When gaseous Ag(C2H4) (name: (ethylene)silver) is calculated with ωB97M-V//ωB97X-D3(BJ) (remark: not checked against measurements), the vertical IE is 6.17 eV, the first adiabatic ionization energy is 5.86 eV, the EA_v is 0.57 eV, the AEA to a weakly bound anionic complex of fragments is 1.11 eV and the vertical detachment energy (VDE) of the anion as a loosely bound fragment complex is 1.17 eV.

When a Zn atom (bonded to 3 O; 3.97 Å from the defect) at an O vacancy holding one H (charge +1; as H on metal; the missing O was bonded to 1 In and 2 Zn; nearest metals Zn at 1.8 Å, In at 2.2 Å, Zn at 2.3 Å, In at 2.8 Å and Ga at 3.1 Å) in non-crystalline InGaZnO4 formed by cooling at 270 kelvin per picosecond is calculated with r2SCAN meta-GGA (remark: such values missed their lab check; a learned potential made the glass; includes a lasting rearrangement of the glass), the QCC C_Q for Zn-67 is 38.2 MHz and the electric field gradient asymmetry parameter is 0.58.

When the Si_{Zr} defect in monoclinic zirconium(IV) oxide (M_tot = 0 μ_B at q = 0, M_tot = 1 μ_B at q = -1, metastable state at q = 0) is calculated with r2SCAN meta-GGA (remark: the host also self-traps holes; such values missed their lab check), the emission bandwidth at 0 K for hole capture by a center of charge -1 is 0.42 eV.

When the MoS2/Ga2S3 heterobilayer with polar α-In2Se3-type Ga2S3 ((2×2)/(√3×√3)R30° supercell, polar layer strained to match, polarization pointing away from MoS2 on its octahedral side) is calculated with r²SCAN+rVV10 (remark: not checked against measurements), the valence band maximum relative to the vacuum above (at Γ in the supercell's folded zone) is -6.140 eV, the fraction of the VBM probability density in layer 1 from the bottom is 6 %, the fraction of the VBM probability density in layer 2 from the bottom is 94 %, the vacuum-aligned CBM (top-surface vacuum, supercell Γ) is -5.190 eV, the layer 1 character of the conduction-band minimum (bottom layer = 1) is 97 % and the layer 2 character of the conduction-band minimum (bottom layer = 1) is 3 %.

When C54 TiSi2(001) roughened by 0.25 monolayer of its own atoms on random lattice sites (mean of 2 samples, 157 Å² surface cell, with a the shortest axis and c the longest) is calculated with PBEsol + Boltzmann transport (remark: the same calculation in r2SCAN missed its lab check on pure metals; the bare face reconstructs in this cell; a lower electronic state was found but not used), the 1 − p, with p the Fuchs specularity parameter (0 for specular reflection) is 0.731, the resistivity increase due to surface scattering times film thickness, per surface, for thick films, averaged over the direction of current flow is 12.06 μΩ cm nm, the Δρ·d per surface, thick-film limit, I ∥ [100] is 13.22 μΩ cm nm and the Δρ·d per surface, thick-film limit, I ∥ [010] is 10.90 μΩ cm nm.

We ran HSE06 on r²SCAN+rVV10 geometries on a freestanding (011)-oriented HfO2 thin film 6 cation layers thick, cut from the ferroelectric orthorhombic Pca2_1 phase (P ∥ c, 3 H2O(ads) per face and 1 H⁺ transferred (+ face → − face) per 37 Å² cell) (remark: not checked against measurements; some molecules are loosely bound and turn easily; sensitive to the arrangement of H; the k-mesh can miss a band edge) and found that its ionisation energy EI on the P+ side is 7.27 eV, its ionisation energy at the polarisation's negative face is 7.41 eV, its electron affinity χ of the positively poled surface is 1.01 eV, its χ (P⁻ surface) is 1.15 eV and its calculated band-gap energy (counting any surface states) is 6.26 eV.

When Bi substitutional at the Se site of freestanding single-layer 1T-PtSe2 is calculated with r²SCAN+rVV10+SOC (remark: such values missed their lab check), the (1+/0) level relative to the valence band maximum is -0.01 eV, the (1+/0) level's depth below the conduction band minimum is 1.40 eV, the ε(+1/0) vs. vacuum is -5.76 eV, the (0/1-) level relative to the valence band maximum is 0.81 eV, the (0/1-) level's depth below the conduction band minimum is 0.58 eV and the ε(0/-1) vs. vacuum is -4.94 eV.

We ran LAK on r²SCAN geometries on an O atom (bonded to 2 In, 1 Ga and 1 Zn at 1.87 to 2.22 Å) in a-In–Ga–Zn–O with cation ratio In:Ga:Zn = 2:1:3 (quenched structure 1, no defects) (remark: such values missed their lab check; a learned potential made the glass) and found that its ¹⁷O quadrupole coupling constant (C_Q) is -2.50 MHz.

We ran optB88-vdW//r²SCAN+rVV10 on the reaction [C6H6N]* + Zr(NMe2)4 → NMe2* + [C6H6N]Zr(NMe2)3* (Zr(NMe2)4 = tetrakis(dimethylamido)zirconium) at a full inhibitor layer of aniline (bound by aniline → C6H6N* + ½ H2; 4.5 per nm²), less one molecule per cell, on bare TiN(100) surface (in-plane cell area 1.78 nm²) (remark: not checked against measurements; a product has no bond to the surface, and might desorb; other bonds change too) and found that its final-state energy with products adsorbed, relative to reactants at infinite separation is -0.22 eV.

When the entrance-channel complex of the gas-phase MoF5 + HCl → MoClF4 + HF protolysis (multiplicity: doublet) is calculated with ωB97X-D3(BJ), the entropy with respect to the infinitely separated reactants (298 K, 1 bar) is -128.7 J/(mol K), the q_Hirshfeld (first reactant fragment) is -0.21 e and the net spin population (α − β) on the first reactant moiety is 0.99.

We ran DLPNO-CCSD(T)/CBS//B3LYP-D4 plus ωB97M-V/SMD solvation with no outer waters on the aqueous equilibrium [TaO(OH)3(H2O)2] + C3H7NO2 ⇌ [Ta(C3H7NO2)(OH)5] + H2O (ligand, in any protonation state: β-alaninate) (remark: not checked against measurements, and ωB97M-V/SMD's mean absolute error on binding constants is 8.1 log units) and found that its base-10 logarithm of the equilibrium constant at 25 °C is 0.6.

We ran PBEsol on HSE06 geometries on the model's 46 N atoms bonded to three Si in the amorphous Si2N2O in a stack of Si2N2O/Si(001) interface (remark: atoms' shifts narrowly missed their lab check; one small model of the interface) and found that its mean initial-state N 1s BE shift vs. the mean line inside the a-Si2N2O is 0.12 eV, its initial-state N 1s XPS shift (minimum, referenced to the average peak position inside the amorphous Si2N2O film) is -0.76 eV and its highest initial-state N 1s binding energy shift with respect to the average inside the a-Si2N2O is 0.79 eV.

When the reaction Al(CH3)3(g) → Al(CH3)2* + CH3* (dissociative adsorption; Al(CH3)2 goes to the As atom and CH3 to the Ga atom) at two bonded surface atoms (bare Ga and bare As) on clean (110) surface of GaAs (in-plane supercell area 1.35 nm²) is calculated with HSE06-D3(BJ)//r²SCAN+rVV10 (remark: not checked against measurements), the reactant adsorption energy (negative if bound) is -1.42 eV and the reaction energy from separated reactants to product is -1.55 eV.

We ran r²SCAN on r²SCAN+rVV10 geometries on a free-standing (11-20) film of 6 cation layers cut from α (corundum, R-3c) Al2O3 (indexed on a 4.8 × 4.8 × 13.0 Å cell, with 2 HCl taken up on each face per 36 Å² cell) (remark: not checked against measurements) and found that its surface energy σ (mean of both faces, relative to the crystal and free HCl at 0 K) is 0.65 J/m², its energy relative to bulk corundum (α phase, R-3c) and isolated HCl at 0 K is 120.3 meV per cation and its binding energy per adsorbed HCl relative to the pristine film (negative for favorable binding) is -1.819 eV.

We ran RPBE on rescaled r²SCAN geometries on F trapped at a vacancy of Co in CoAl (cobalt monoaluminide) (Pm-3m, No. 221) (F coordination: 1 Co + 4 Al, incl. E_f of the Co vacancy, μ_F from F2(g), μ_Co from elemental Co) (remark: not checked against measurements; run without spin, though r2SCAN would give the crystal moments) and found that its dissolution energy neglecting zero-point vibrations is -0.09 eV and its ZPE-corrected solution energy (ZPE from r2SCAN) is -0.08 eV.

We ran HISS on V_O near the m-HfO2(001)/a-SiO2 interface (2.2 Å into the amorphous SiO2 from interface 1, total charge 0, reaction: Si-Si + H2O → Si-OH + H-Si) (remark: one path at one site in one model; a route with other bond changes is lower; an end point may not be fully relaxed; not checked against measurements) and found that its forward activation energy is 1.70 eV and its activation energy for the reverse reaction, Ea,r is 2.81 eV.